{"formula": "fcc Ir(111) under a thin melt-quenched SiC layer", "case": "layer of 45 atoms per nm², mean of 2 samples, 102 Å² surface cell", "xc": "r²SCAN", "remark": "a learned potential made the layer", "average Ir-C bonding distance, added atoms to substrate atoms [Å]": 2.17, "average Ir-Si bonding distance, added atoms to substrate atoms [Å]": 2.45}
{"formula": "fcc Ir(111) under a thin melt-quenched SiOCH layer", "case": "layer of 55 atoms per nm², mean of 2 samples, 102 Å² surface cell", "xc": "r²SCAN", "remark": "a learned potential made the layer", "average Ir-C bonding distance, added atoms to substrate atoms [Å]": 2.00, "average Ir-H bonding distance, added atoms to substrate atoms [Å]": 1.71, "average Ir-Si bonding distance, added atoms to substrate atoms [Å]": 2.47}